DFT results

According to LDA, the (001) surface of β-Ga2O3 [C2/m] (16.8 Å film) has a VBM depth below vacuum of 7.07 eV.
According to r2SCAN+rVV10, AgI-IV has a calculated lowest direct bandgap of 1.598 eV. When AgI (wurtzite, P63mc) is measured, the band gap is 2.8 eV (300 K).
At the WC level, Se [Pm-3m] shows a density of states within about 0.4 eV of the Fermi energy of 0.505 states/eV per atom.
According to MACE-MPA-0 (machine-learned potential), monoclinic Pb2Cd2SSe3 [Pm] has a bulk modulus B of 45 GPa.
According to PBE, a neutral Ge vacancy (site 1 of 4) in monoclinic GeSi2 [Cm] (36-atom cell) has a mean radial displacement of the defect's first coordination shell (positive outward) of -0.192 Å and a greatest distance moved by any host atom of 0.293 Å.
At the AM05 level, the (110) surface of tetrataenite (FeNi) (5.2 Å film) shows a magnetic moment of 1.74 μB per atom.
According to PBE, substitutional S on the As site in rhombohedral InAlAsSb [R3m] (1 in 7) (remark: doubtful: it includes the strain energy of another functional's geometry) has a substitution energy E_sub of 0.32 eV.
According to PBEsol, substitutional Sb on the Si site (site 1 of 2) in monoclinic GeSi2N4 [P21/m] (25% Sb) (remark: doubtful) has a unit-cell edge length c of 7.856 Å and a relative variation of the volume per atom of 5.671 %.